crystal & symmetry & system & theory & result \\
\hline
chalcopyrite LiGaTe2 & I-42d & species: H2O O2 & r2SCAN+rVV10 & energy given off on taking up H2O 0.73 eV per molecule; mass that the first step takes up as H2O 8.7 %; energy given off on taking up O2 6.14 eV per molecule; mass that the first step takes up as O2 9.6 % \\
rhombohedral Cd5 Ga5 N8 Zr16 & R3m & species: H2O & r2SCAN & energy given off on taking up H2O 4.13 eV per molecule; mass that the first step takes up as H2O 1.2 % \\